DFT results

Crystal & Space group & System & Functional & Remark & ε$_{s}$ \\
\hline
monoclinic Mg$_{4}$STe$_{3}$ & No. 8 & - & DFT-r2SCAN & - & 7.3 \\
RbKCaSnO4 & P2/m & -3% biaxial strain in the (001) plane & DFT-r2SCAN & - & 9.6 \\
Cd2Zn4SeS5 & P1 & +3% uniaxial strain along [001] & DFT-r2SCAN & - & 9.2 \\
monoclinic Be$_{2}$Sn$_{2}$P$_{3}$As & No. 5 & under biaxial strain of +2.4% in the (001) plane & DFT-r2SCAN & doubtful & 12.4 \\